Calculated properties

Q: What does DFT-LDA give for a coherent rutile TiO2/HfO2 multilayer with periodic (101) stacking (2 and 1 cation planes in turn, stress-free, space group P21/c, the ideal rutile cell's axes) (remark: the same calculation in PBEsol on the r2SCAN+rVV10 structure missed its lab check; the rutile cell can't hold a distortion that may lower it)?
A: The high-frequency dielectric constant along a is 6.30, the ε∞ along b is 6.39 and the ε^∞_cc is 7.27.

Task: estimate the ωB97X-D3(BJ) result for the complex of AlClF2 with Al(CH3)2F formed when AlF3 and Al(CH3)2Cl exchange ligands in the gas phase (singlet).
Answer: separation of the aluminum and fluorine atoms between which the reaction forms a bond 1.87 Å and Mayer bond order of the new Al–F bond made by the reaction 0.51

Q: What does r2SCAN meta-GGA give for the (Mo_Ni–v_Ni) defect complex in MnP-type nickel monosilicide (in the lowest form on its migration path) (remark: a rival form or path lies close; not checked against measurements)?
A: The lowest eigenvalue of the elastic dipole tensor (positive for lattice expansion) is -2.3 eV, the intermediate eigenvalue of the elastic dipole tensor (positive for lattice expansion) is 1.6 eV and the highest principal component of the elastic dipole tensor, P_max (positive for expansion of the host) is 9.2 eV.

Q: What does ωB97M-V//ωB97X-D3(BJ) give for the gas-phase dissociative ionization e⁻ + SiH(NHtBu) → SiH⁺ + NHtBu + 2 e⁻ (remark: not checked against measurements)?
A: The thermochemical threshold at 0 K is 12.10 eV.

Task: estimate the RPBE//rev-vdW-DF2 result for the reaction 16/3 RuAl(s) + [RuCl2(CO)3]2(g) → 2 Al2O3(s) + 4/3 AlCl3(s) + 22/3 Ru(s) + 6 C(s) (remark: this method missed its lab check, putting depositions too far uphill).
Answer: electronic energy of reaction -14.06 eV, Gibbs free energy of reaction at 200 °C and 1 bar partial pressure of each gas -11.54 eV, Gibbs free energy of reaction at 300 °C and 1 bar partial pressure of each gas -11.04 eV and Gibbs free energy of reaction at 400 °C and 1 bar partial pressure of each gas -10.51 eV

Task: estimate the rev-vdW-DF2 result for atomic Mo adsorbed on Mo/Si-terminated tetragonal MoSi2(110) (remark: this method missed its lab check).
Answer: ΔEf (reference: Mo(s)) 1.89 eV

Task: estimate the r²SCAN + Landauer transport result for the Σ73 (981)[-111] symmetric tilt grain boundary in fcc Cu (remark: this method missed its lab check; may include another fault beside the boundary; a lower structure may exist; may depend on the cell's size; the boundary changed form in its last relaxation).
Answer: AR 0.0554 fΩ m², mean electron reflectivity 6.09 % and Landauer conductance per unit area 1.099 ×10¹⁵ S/m²

Q: What does r2SCAN meta-GGA give for GaN (wurtzite), La content 16.7% of cation sites ((0001) film at +3% biaxial strain, one quasi-random Ga40La8N48 cell, uniform polarization reversal through the layered hexagonal structure) (remark: the same calculation in r2SCAN+rVV10 missed its lab check; real films switch at far lower fields)?
A: The ideal coercive field from the steepest point of the switching energy profile, forward is 31.6 MV/cm and the intrinsic coercive field from max. dE/dP along the path, backward switching is 31.6 MV/cm.

Task: estimate the PBE0-D3(BJ) result for the gas-phase reaction Al(OEt)3 + H2S → Al(OEt)2(SH) + EtOH.
Answer: imaginary frequency of the transition state (absolute value) 656 1/cm, length of the S-H bond being cleaved at the first-order saddle point 1.511 Å, length of the Al-O bond being cleaved at the first-order saddle point 1.784 Å, O-H distance of the forming bond at the TS 1.407 Å and Al-S distance of the forming bond at the TS 2.445 Å

Q: What does ωB97X-D3(BJ) give for gaseous CrOCl⁺ (triplet, cation of: chlorooxochromium) (remark: a ground state's spin is unsure)?
A: The ZPE is 0.117 eV.

Task: estimate the r²SCAN+rVV10 result for the reaction O-H* + SiH3(NSi2H6) → O-SiH3* + disilazane (first ligand exchange) on hydroxylated m-HfO2(-111) with 2.3 terminal and 2.3 bridging OH groups per nm² (1.31 nm² cell) (remark: other bonds change too).
Answer: bond distance of the new Si-O bond in the product state 1.62 Å

Q: What does RPBE-D3//r²SCAN+rVV10 give for atomic Cl adsorbed on bare anatase TiO2(101) (coverage 0.86 per nm²) (remark: not checked against measurements)?
A: The adsorption energy (negative if bound) is -0.54 eV and the adsorption energy referenced to half a gas-phase Cl2 molecule is 0.76 eV.